Calculated properties

| formula | symmetry | case | experiment | theory | result |
|---|---|---|---|---|---|
| barium hexafluorosilicate (BaSiF6) | R-3m, #166 | - | - | diffusion Monte Carlo on cohesion (with LDA's fixed nodes) | diffusion Monte Carlo cohesive energy 5.37 eV per atom |
| La2MnCo17Ge4Si4 | Fmmm | double counting: fixed, bands: pbesol, kelvin: 600 | - | PBEsol+DMFT at 600 K with a fixed double counting | smaller of the magnetic-ion shares of the valence and conduction band edge states in DMFT, taken as 0 when no gap exists or a wide band sets it 0.00 % |
| Cu2PtMoO6 | C2, #5 | spin-unpolarized | - | r²SCAN | atomic volume 14 Å³/atom |
| YScO2(O2) | P-1 | - | - | r²SCAN | ΔHf -3.2 eV per atom |
| YMoO3 | R3c, #161 | - | - | r2SCAN+U | largest local moment 1.70 Bohr magnetons; magnetisation μ0M 0.00 T; FM stabilisation energy against the most favourable competing order -48 meV per magnetic atom |
| BaHfAg4 | Pmma, #51 | - | - | r²SCAN | atomic volume 24 Å³/atom |
| TiMn2GaC2 | P63/mmc, #194 | - | - | r²SCAN | volumetric mass density 6.34 g cm⁻³; energy above the convex hull of competing phases -1 meV atom⁻¹; atomisation energy per atom 5.31 eV per atom; Fermi-level density of states 0.40 per eV per atom |
| ZnMnO2 | I-42m, #121 | - | - | r2SCAN+U | energy gain ΔE of the lowest spin order identified, collinear or noncollinear, vs. the candidate's own order 10.4 meV per magnetic atom; noncollinear stabilization energy with the crystal structure held fixed 11.0 meV per magnetic atom; spin-spin angle θij of the nearest noncollinear pair 125 deg; noncollinear (NCL) energy gain ΔE vs. the lowest collinear (CL) state 10.4 meV per magnetic atom; energy gain of noncoplanar order over the lowest coplanar or collinear state 0.0 meV per magnetic atom; energy of the FM state above the lowest magnetic order (collinear or noncollinear) 108 meV per magnetic atom |
| Al4Ge3SiSe4 | Pm | - | - | r2SCAN+rVV10 | atomic volume 24 Å³/atom |
| SiSCl2 | Pna21, #33 | - | SiSCl2 (phase not stated): density 2.04 g/cm³ (138 K, monoclinic, X-ray density) | SCAN | volumetric mass density 2.01 g cm⁻³ |
| calcium metaplumbate (CaPbO3) | R3c, #161 | - | - | r²SCAN | theoretical minimum direct band gap 1.36 eV |
| Ag3GaSnO5 | P31m, #157 | - | - | r2SCAN+rVV10 | net spin moment 0.0 μB per atom |
| Ta4N5 | I4/m | - | - | r²SCAN | net spin moment 0.0 μB per atom |
| CaYMnC2 | Pnma | - | - | r²SCAN | atomic volume 16 Å³/atom |
| Ba3CS | C2/m, #12 | - | - | r²SCAN | largest local moment 0.14 Bohr magnetons; magnetisation μ0M 0.01 T; absolute DOS spin polarization at EF 48 %; FM stabilisation energy against the most favourable competing order 7 meV per magnetic atom |
| Cu2P | Fm-3m, #225 | (110) facet | - | r2SCAN+rVV10 | specific surface energy 1.3 J/m^2 |
| PtO(SO4) | P21/c, #14 | - | - | r2SCAN+rVV10 | atomic volume 12 Å³/atom |
| C-type ytterbium disilicate | - | - | - | r²SCAN | energy released on reaction with ice 0.00 eV per molecule; first-step gravimetric water uptake from ice, relative to the starting solid 0.00 % |
| Bi2RuO5 | P-1, #2 | - | - | r2SCAN+rVV10 | largest local moment 0.54 Bohr magnetons; magnetisation μ0M 0.00 T; FM stabilisation energy against the most favourable competing order -6 meV per magnetic atom |
| Co3RhSi2 | P21/m | - | - | r²SCAN | atomic volume 12 Å³/atom |
| AgZn2InSe4 | P3m1 | - | - | HSEsol | theoretical electronic band gap 1.3 eV |
| Co2RhGa2 | I4/mmm, #139 | double counting: fixed, bands: r2scan, kelvin: 600 | - | r2SCAN+DMFT at 600 K with a fixed double counting | smaller of the magnetic-ion shares of the valence and conduction band edge states in DMFT, taken as 0 when no gap exists or a wide band sets it 0.00 % |
| CaBe4CN2 | R-3m | - | - | r²SCAN | volumetric mass density 2.94 g cm⁻³; atomisation energy per atom 5.15 eV per atom |
| CaCoN | P42/mmc, #131 | - | - | GGA-PBEsol | G 63 GPa; E 160 GPa |